Cd3S2Se (C2/m) / r2SCAN / ΔEf: -0.68 eV/atom
WMoGeSi3 (P4mm, no. 99) / PW91 (remark: doubtful: it includes the strain energy of another functional's geometry) / ΔEf: -0.25 eV/atom
orthorhombic InVO4 / AM05 (remark: doubtful: it includes the strain energy of another functional's geometry) / ΔEf: -2.03 eV/atom
β-CuCl / LDA / ΔEf: -0.56 eV/atom [measured: CuCl (F-43m): formation enthalpy -32.6 kcal/mol (298 K)]
MgZnO2 (Cm) / LDA / ΔEf: -2.38 eV/atom
LaPt2Zn (P6_3/mmc, no. 194) / PBE (remark: doubtful: it includes the strain energy of another functional's geometry) / ΔEf: -0.93 eV/atom
Na2BiSbO4 (C2) / PBE+D3 (remark: doubtful: it includes the strain energy of another functional's geometry) / ΔEf: -1.43 eV/atom
Sr3Ca3Au2Zn2 (Amm2, no. 38) / PBEsol / ΔEf: -0.39 eV/atom
ScIn2Cu3O6 (C2/m, no. 12) / r2SCAN+D3(BJ)-ATM (remark: doubtful: it includes the strain energy of another functional's geometry) / ΔEf: -1.74 eV/atom
In2Ga2Te3S (R3m, no. 160) / PBE+D3(BJ) / ΔEf: -0.28 eV/atom
Hf9Ta3In10 (C2/m, no. 12) / r2SCAN (remark: doubtful: it includes the strain energy of another functional's geometry) / ΔEf: -0.14 eV/atom
alpha-cristobalite GeO2 (P41212) / PBE / ΔEf: -1.60 eV/atom [measured: GeO2 (phase not stated): formation enthalpy -580 kJ/mol (298 K)]
3R-GaSe, 2D form, 1 layer / r2SCAN+D3(BJ) (remark: doubtful: it includes the strain energy of another functional's geometry) / ΔEf: -0.64 eV/atom
Si4Sn3Ge (Pm-3m, no. 221) / PET-OMAD-S (machine-learned potential) / ΔEf: 0.29 eV/atom
WMoO6 (Pm, no. 6), 2D form, 1 layer / rev-vdW-DF2 / ΔEf: -2.12 eV/atom
Sn2STe (Cm, no. 8) / PET-OMat-S (machine-learned potential) / ΔEf: -0.34 eV/atom